DFT results

With LAK with a full core hole on r2SCAN geometries, we obtain for an O atom (neighbours Zn at 1.88 Å (which has 4 O), In at 2.15 Å (5 O), In at 2.21 Å (6 O), In at 2.49 Å (6 O)) in a-InGaZnO4 (cooling rate 270 K/ps) (defect-free, quenched sample 4, 1 eV broadening, energy scale calibrated to ZnO's measured peak) (remark: such values missed their lab check; a learned potential made the glass) an O K-edge onset energy (σ = 0.25 Mb) of 531.67 eV, a centre of gravity of the oxygen K-edge X-ray absorption spectrum over 528–548 eV of 538.01 eV, a X-ray absorption peak energy Ep (O K edge, 1st of 4 peaks) of 533.3 eV, an O K-edge absorption peak energy (2nd of 4 peaks) of 536.1 eV, an O K-edge XANES peak position (peak 3 of 4) of 538.9 eV and an energy of the 4th of 4 peaks in the oxygen K-edge X-ray absorption spectrum of 543.4 eV.